First-principles data

Hf2NiGe2 in C2/m, (001) surface, 8.5 Å film; LDA; electron work function: 3.93 eV
Rb2WBr6 in Fm-3m, (111) surface, 11.9 Å film; r²SCAN+SOC; electron work function: 4.32 eV
La3Pd in Cmcm, (110) surface, 11.0 Å film; HSE06; electron work function: 2.64 eV
Ba₅ZnIn₂, (010) surface slab, about 7 Å thick (on the ordered crystal's own axes), with Sr for the outermost Ba; HSE06; electron work function: 2.53 eV
Ti₅Zn₄Al in P4/mmm, #123, (110) slab, 7.9 Å film; HISS (remark: doubtful); electron work function: 3.82 eV
MnCo2Al in Fm-3m, (110) surface, 4.0 Å film; BEEF-vdW; electron work function: 4.84 eV
La4Zn2O in I4/mmm, (001) surface, 7.3 Å film; HSE06; electron work function: 2.24 eV
Hf₂Nb₂CN₃ in P2/m, #10, (110) slab, 5.3 Å film; HSE06; electron work function: 3.70 eV